Task: estimate the DFT (r2SCAN) result for SnGe₇Si₄ (P1) (biaxial ε∥ = +0.8%, (001) plane).
Answer: longest distance from Sn to its first shell of neighbours 2.622 Å and strain normal to the (001) plane -0.288 %

Task: estimate the DFT (r2SCAN) result for Si₂GeSn (Fmm2) (under 1 GPa pressure).
Answer: longest distance from Sn to its first shell of neighbours 2.614 Å and change in volume -1.438 %

Q: What does DFT (r2SCAN) give for α-stannous sulfide (Pnma) (biaxial ε∥ = +3%, (100) plane)?
A: The longest distance from Sn to its first shell of neighbours is 2.662 Å and the strain normal to the (100) plane is -2.268 %.

Q: What does hybrid DFT (HSE06) give for KSnH (Ama2) (-1% biaxial strain in the (001) plane)?
A: The longest distance from Sn to its first shell of neighbours is 1.802 Å and the strain normal to the (001) plane is 1.015 %.

Task: estimate the DFT (r2SCAN) result for SnZnCu₂S₃Se (P1) (ε_[010] = +2%, uniaxial).
Answer: longest distance from Sn to its first shell of neighbours 2.548 Å and mean transverse strain -0.754 %

Q: What does DFT (r2SCAN) give for SnCu₁₀Ge (C2/m) (under 3 GPa pressure)?
A: The longest distance from Sn to its first shell of neighbours is 2.677 Å and the change in volume is -1.975 %.

Task: estimate the DFT (PBEsol) result for Sn₂Pb₃CdS₆ (Pm) (under 6 GPa pressure).
Answer: longest distance from Sn to its first shell of neighbours 2.887 Å and change in volume -8.329 %

Q: What does DFT (r2SCAN) give for Sn₂Ag₂CaBa (Imm2) (biaxial ε∥ = -0.75%, (100) plane)?
A: The longest distance from Sn to its first shell of neighbours is 3.603 Å and the strain normal to the (100) plane is 0.493 %.

Q: What does DFT (r2SCAN) give for SnCdCu₂Se₃Te (Cm) (biaxial ε∥ = -0.5%, (010) plane)?
A: The longest distance from Sn to its first shell of neighbours is 2.760 Å and the strain normal to the (010) plane is 0.437 %.

Task: estimate the DFT (r2SCAN) result for NbTaSn₂O₇ (Cm) (remark: doubtful: two programs disagree under PBEsol).
Answer: longest distance from Sn to its first shell of neighbours 2.554 Å

Q: What does DFT (r2SCAN) give for SnCa₂Te₃ (Immm) (ε_[010] = +2%, uniaxial)?
A: The longest distance from Sn to its first shell of neighbours is 3.256 Å and the mean transverse strain is -0.216 %.

Q: What does DFT (r2SCAN) give for SnSi₄C (Imm2) (under 12 GPa pressure)?
A: The longest distance from Sn to its first shell of neighbours is 2.188 Å and the change in volume is -9.574 %.